First-principles data

* HfZrO4 (Pc), Al on Zr's site next to a vacancy of O, an ordered alloy: DFT-HSE06 pairing energy for Al(Zr)⁰ + V(O)²⁺ -> (Al(Zr)-V(O))²⁺ (> 0 is attractive) 0.82 eV, pairing energy for Al(Zr)⁻ + V(O)²⁺ -> (Al(Zr)-V(O))⁺ (> 0 is attractive) 1.15 eV, pairing energy for Al(Zr)⁻ + V(O)⁺ -> (Al(Zr)-V(O))⁰ (> 0 is attractive) 0.78 eV, pairing energy for Al(Zr)⁻ + V(O)⁰ -> (Al(Zr)-V(O))⁻ (> 0 is attractive) 0.28 eV, pairing energy for Al(Zr)⁻ + V(O)²⁻ -> (Al(Zr)-V(O))³⁻ (> 0 is attractive) -0.42 eV